Compound, Space group, System, Functional, Remark, E_surf [J/m2]
Bi3SbSe4S4, Cm, (310) surface, r²SCAN+rVV10, -, 0.45
NaY2S3, P63/mmc, "(0001) surface, another cut", r2SCAN, -, 0.68
Sr2CuO2Cl(10-17), "R-3m, #166", -, r2SCAN, -, 0.61
La2SnO2S3(0 1 1), "Pnma, #62", -, r²SCAN+rVV10, -, 0.83
Hf2TiO3N2(1 1 0), "Cmc2_1, #36", -, r2SCAN, -, 1.04
Mg2TiO3(10-12), "P-6m2, #187", -, r2SCAN, may be polar, 1.60
LiCa3SbO6(21-31), "R-3c, #167", -, r2SCAN, perhaps lowered by a distortion, 1.32
ScW2Mo, P4/nmm, (001) surface, PBEsol, -, 0.86
Be12GeSi8B3C9N3(0001), "P6_3cm, #185", -, r2SCAN, -, 1.49
Cs2Sc4S5, P-1, (001) surface, r²SCAN+rVV10, -, 0.07
hexagonal antiperovskite Ba3SbN(11-20), "P6_3/mmc, #194", -, r²SCAN+rVV10, -, 0.70
MgAl2GeN4(1 1 1), "I-42m, #121", -, r2SCAN, may be polar, 2.65
TiNbNi6(1 0 0), "Pmm2, #25", NSP calculation, r2SCAN, -, 2.34
LiPt2Al(2 1 0), "Fm-3m, #225", -, r²SCAN+rVV10, -, 1.93
chalcopyrite lithium indium telluride(1 0 1), "I-42d, #122", -, r²SCAN+rVV10, -, 0.45
Li3Ti3Nb5Co8Si8, Amm2, "(100) surface, no spin", r2SCAN, -, 2.54
NbNi6Si(1 1 1), "Pm-3m, #221", NSP calculation, PBEsol, -, 2.13
WMoO6, P-1, (110) surface, r²SCAN+U+rVV10, -, 0.67
CrZr2VN4(01-18), "R-3m, #166", -, r2SCAN, -, 1.42
W2Mo2C3O2(01-15), "R-3m, #166", -, r2SCAN, -, 3.21
Ta6NiRh(3 2 1), "Pm-3, #200", NSP calculation, r2SCAN, -, 2.91
TiTc, Pm-3m, (110) surface, r2SCAN, -, 2.64
Sr5O2(AsO4)2(2 1 0), "P42_12, #90", -, r2SCAN, perhaps lowered by a distortion, 0.80
KNi10Ge5, P4/mmm, "(001) surface, no spin", RPBE, -, 0.25